DFT results

HfSe2 on PtTe2 by HSE06 with r2SCAN's spin-orbit shift (remark: unreliable, as it has next to no gap) => calculated band gap of PtTe2 0.646 eV, calculated band gap of HfSe2 1.13 eV
rhombohedral RbErS2 (0001) covered by monoclinic V2O5 (001) by r2SCAN+rVV10 => interfacial work of separation 0.679 J m⁻², closest atomic contact across the interface 2.76 angstrom, interface dipole potential 5.61 eV